According to r2SCAN+rVV10, F-43m CuBr(110) on Pnma CsPbBr3(010) has a W_sep of 0.253 J/m², a shortest interatomic distance across the interface of 2.37 angstrom and an interface dipole of 1.14 eV.

At the r2SCAN with HSE06's edges level, CaTa4N3 (space group R-3m, No. 166) (partner: GaN(10-10)) shows a r2SCAN electron SBH in contact with GaN(10−10) using band edges from HSE06 of 0.94 eV and a Φ_Bp on GaN(10−10) (r2SCAN, HSE06 band edges) of 2.26 eV.

At the r2SCAN+rVV10 level, HfO2(100) [Pca21]/CuBS2(101) [I-42d] shows a W_sep of 0.852 J/m², a shortest interatomic distance across the interface of 1.91 angstrom and an interface dipole of -0.0895 eV.

At the r2SCAN level, Ti6Sn2O (space group P-3m1, No. 164) shows a volume per atom of 16.1 Å3/atom.

At the r2SCAN+rVV10 level, Fm-3m Ni(100) on Fm-3m CaS(100) (remark: this method failed a lab check: work of separation) shows a W_sep of 1.36 J/m².

At the r2SCAN+rVV10 with HSE06 band edges level, P-6m2 MoP(10-11) on R-3m B(10-11) (remark: this method failed a lab check: a barrier's change between two metals on one substrate) shows an E_c − E_F at the interface of 1.34 eV and an E_F − E_v at the interface of 0.712 eV.

According to r2SCAN+rVV10 with HSE06 band edges, the LaOBr(001) [P4/nmm]/TmOI(001) [P4/nmm] heterojunction (remark: 4f levels left out) has a valence band offset E_v(LaOBr) − E_v(TmOI) of -1.20 eV and a conduction band offset E_c(LaOBr) − E_c(TmOI) of -0.188 eV.

According to r2SCAN+rVV10 with HSE06 band edges, Fd-3m Y2Ti2O7(110) on Fd-3m Lu2Ti2O7(110) has a valence band offset E_v(Y2Ti2O7) − E_v(Lu2Ti2O7) of -0.0882 eV and a conduction band offset E_c(Y2Ti2O7) − E_c(Lu2Ti2O7) of 0.142 eV.

At the r2SCAN level, ReZr in contact with amorphous SiO2 (remark: a learned potential made the glass) shows an effective workfunction Φ_eff of 3.65 eV, a work function of the separated electrode of 3.17 eV and an unrelaxed W_sep of 2.84 J/m².

According to r2SCAN+rVV10 with HSE06 band edges, TbHg(110) [Pm-3m]/Ba3P4(100) [Fdd2] (remark: this method failed a lab check: a barrier's change between two metals on one substrate; 4f levels left out) has an E_c − E_F at the interface of 0.157 eV and an E_F − E_v at the interface of 0.913 eV.

At the r2SCAN+rVV10 level, TaMoN(001) [P4/nmm]/AlN(10-10) [P63mc] (remark: this method failed a lab check: work of separation) shows a W_sep of 1.79 J/m².

According to r2SCAN+rVV10, LiF(100) [Fm-3m]/BaZnF4(010) [Cmc21] has a W_sep of 0.536 J/m², a shortest interatomic distance across the interface of 1.93 angstrom and an interface dipole of -0.0460 eV.

At the r2SCAN level, Sc2Ti5B8C3 (space group P3m1) shows a shear elastic modulus of 213 GPa and a Young's modulus of 488 GPa.

According to r2SCAN+rVV10 with HSE06 band edges, P-43m Cu3NbSe4(100) on P4/nmm LaOBr(001) has a valence band offset E_v(Cu3NbSe4) − E_v(LaOBr) of 2.25 eV and a conduction band offset E_c(Cu3NbSe4) − E_c(LaOBr) of -0.626 eV.

According to r2SCAN+rVV10 with HSE06 band edges, Fm-3m Pd(111) on Pnnm In4Se3(010) (remark: this method failed a lab check: a barrier's change between two metals on one substrate) has an E_c − E_F at the interface of 0.313 eV and an E_F − E_v at the interface of 0.311 eV.

At the r2SCAN+rVV10 level, Au(100) [Fm-3m]/MgSb2O6(100) [P42/mnm] (remark: this method failed a lab check: work of separation) shows a W_sep of 0.830 J/m².

According to r2SCAN+rVV10, LaS(100) [Fm-3m]/Na(110) [Im-3m], lattice match 4 has a W_sep of 0.452 J/m², a shortest interatomic distance across the interface of 2.91 angstrom and a work function of LaS minus that of Na of -0.901 eV.

According to r2SCAN+rVV10 with HSE06 band edges, Pm-3m VRh3(100) on P42/nmc ZrO2(001) (remark: this method failed a lab check: a barrier's change between two metals on one substrate) has an E_c − E_F at the interface of 1.70 eV and an E_F − E_v at the interface of 3.99 eV.

Experimentally, GeO2 (P42/mnm) has an optical gap of 5.35 eV (rutile, direct-allowed transition). According to HSE06, rutile GeO2 (space group P42/mnm) has a computed band gap E_g of 3.74 eV.

According to r2SCAN+rVV10, Cd3InNS3 (space group Pmn21, No. 31) has a shear elastic modulus of 20 GPa and a Young's modulus of 56 GPa.

According to HSE06 + spin-orbit coupling, Zn0.1875Cd0.8125Se/MgSe0.8125Te0.1875 on Zn0.125Cd0.875Se(001) has a conduction band offset E_c(MgSe0.8125Te0.1875) − E_c(Zn0.1875Cd0.8125Se) of 1.18 eV, a valence band offset E_v(Zn0.1875Cd0.8125Se) − E_v(MgSe0.8125Te0.1875) of 0.334 eV, a computed band gap of Zn0.1875Cd0.8125Se of 1.48 eV and a computed band gap of MgSe0.8125Te0.1875 of 3.00 eV.

At the r2SCAN+rVV10 with HSE06 band edges level, I41/amd TiO2(101) on F-43m BN(110) shows a valence band offset E_v(TiO2) − E_v(BN) of -1.82 eV and a conduction band offset E_c(TiO2) − E_c(BN) of -4.01 eV.

According to r2SCAN, an amorphous SiO2–HfO2 dielectric stack incorporating an interlayer of beryllium oxide (remark: a learned potential made the glass) has an increase in stack thickness of 1.14 angstrom and an excess energy per cation over the crystalline oxide of 0.498 eV.

According to r2SCAN+rVV10, P63/mmc Lu(0001) on P6/mmm SrPd5(0001) has a W_sep of 5.22 J/m², a shortest interatomic distance across the interface of 2.61 angstrom and a work function of Lu minus that of SrPd5 of -1.55 eV.